| Compound | Space group | Theory | Conduction-band effective mass [mₑ] |
|---|---|---|---|
| trigonal Ba₃NiRu₂O₉ | P3̄m1 | r²SCAN+U | 4.40 |
| trigonal ordered K₀.₅Li₀.₅FeBr₄ | P3̄ | r²SCAN+U+rVV10 | 23.00 |
| tetragonal Mg(BC₄N₄)₂·2H₂O | I4̄2d | r²SCAN+rVV10 | 6.60 |
| orthorhombic RaSrAl₄O₈ | Imm2 | r2SCAN | 0.40 |
| CrBr3 | R-3 | r²SCAN+U+rVV10 | 4.50 |
| monoclinic Na₄CuPd₃O₈ | C2/m | r2SCAN | 5.80 |
| CsNpPo2 | P63/mmc | r²SCAN+rVV10 | 0.61 |
| rhombohedral BaSeF₆ | R3̄m | r2SCAN | 1.50 |
| trigonal RbNaTeF₆ | P312 | r2SCAN | 1.60 |
| monoclinic C₇H₇NO₂S | P2₁/c | r²SCAN+rVV10 | 37.00 |
| monoclinic AgHg₄F₁₀ | C2/m | r2SCAN | 6.10 |
| Sr2GeI6 | R-3m | r²SCAN+rVV10 | 0.43 |